crystal; space group; system; theory; remark; result
BC6N; R3m; -; r2SCAN; -; formation energy per atom -0.1 eV/atom
BeMgO2; P63mc; -; r2SCAN; -; formation energy per atom -2.7 eV/atom
Hg2CuPtPd2; P3m1; -; r2SCAN; -; atomic volume 16 A^3/atom
Sc2MgO4; Pnma; -; r2SCAN; -; calculated electronic band gap 4.3 eV
Ni4Mn4SbAs3; P-43m; -; r2SCAN; -; "shear modulus 50 GPa; tensile modulus 133 GPa"
Fe4AgLaCa2O12; R32; -; r2SCAN; the magnetic order is undecided; magnetization M 0.8 μB per atom
Cr3TeSe2(01-15) surface; R-3m; -; r2SCAN+rVV10; -; vacuum work function 4.1 eV
Pt2LiH7; I4/mmm; -; r2SCAN; -; formation energy per atom -0.2 eV/atom
Ca5MgFe4C14O40; P-1; -; r2SCAN; -; magnetization M 0.0 μB per atom
Y4Ge; Pbcm; -; r2SCAN; -; magnetization M 0.4 μB per atom
Pd6Se; Pnma; -; r2SCAN; -; "ρ 10.68 g/cm^3; signed distance to the hull of all other phases (positive above) 81 meV/atom; cohesive energy 3.92 eV/atom; N(E_F) 0.67 per eV per atom"
MgCdZnO3; P61; -; r2SCAN; -; atomic volume 13 A^3/atom
TiFe2O5; C2/m; -; r2SCAN+U; -; signed distance to the hull of all other phases (positive above) 66 meV/atom
Ni3CuO4(001) surface; I4/mmm; -; r2SCAN; -; surface energy per unit area 0.9 J/m²
CuFe2Hf5; Cm; -; r2SCAN; -; calculated electronic band gap 0.0 eV
MgSiTeO5; P212121; -; r2SCAN+rVV10; -; formation energy per atom -2.3 eV/atom
Ru2Pb3O8; C2; -; r2SCAN; -; "ρ 8.37 g/cm^3; signed distance to the hull of all other phases (positive above) 76 meV/atom; cohesive energy 4.52 eV/atom"
SrCuCoF7; C2/c; -; r2SCAN+U; -; "ρ 4.12 g/cm^3; signed distance to the hull of all other phases (positive above) 38 meV/atom"
GaInS3; Cmc21; gap: G0W0, wavelength: 589, thickness: 500; an independent-particle absorption spectrum (r2SCAN, shifted to G0W0's gap); -; "calculated blueshift of the optical absorption onset from the electronic band gap 0.20 eV; n(589 nm) 2.54; Δn at 589 nm 0.102"
VPt2Al3; R-3m; -; r2SCAN; -; magnetization M 0.2 μB per atom
InMg4PSe4; Pmn21; -; r2SCAN+rVV10; -; calculated electronic band gap 0.8 eV
WReC; P63mc; -; r2SCAN; -; bulk modulus 382 GPa
MoWO5; P-1; -; r2SCAN+rVV10; -; atomic volume 12 A^3/atom
In9Pd5Co; P31m; -; r2SCAN; -; atomic volume 20 A^3/atom
SnSr3OS4; I-43m; -; PET-MAD, harmonic, on a structure that the potential relaxed and DFT didn't; -; "frequency of the softest zone-centre optic mode with a machine-learning interatomic potential (negative when imaginary) 69 cm⁻¹; highest zone-centre mode wavenumber from an ML force field neglecting LO/TO splitting 1131 cm⁻¹; lowest phonon frequency at cell-doubling wavevectors from a machine-learning potential (negative if imaginary) 49 cm⁻¹; MLIP minimum phonon frequency ω_min (negative if imaginary, otherwise 0) 0 cm⁻¹; upper limit of the phonon spectrum predicted by an ML potential 1132 cm⁻¹; first moment of the normalised phonon DOS from a machine-learned potential 206 cm⁻¹"
Cs5GeO3N2H3; C2/m; -; G0W0@r2SCAN, before the exciton; -; calculated G0W0 band gap without excitonic effects 3.92 eV
MnGeO4; I41md; -; r2SCAN; -; formation energy per atom -1.9 eV/atom
Zr2SiN4; Cmmm; -; r2SCAN; -; calculated electronic band gap 0.0 eV
V2IrO5; Cc; -; r2SCAN+U; -; atomic volume 11 A^3/atom
TaInF3; P1; -; r2SCAN; -; atomic volume 17 A^3/atom
ThCr2Si2C; P4/mmm; -; r2SCAN; -; formation energy per atom -0.5 eV/atom
Cr2PbBaO5; P-1; -; r2SCAN+U; -; magnetization M 0.0 μB per atom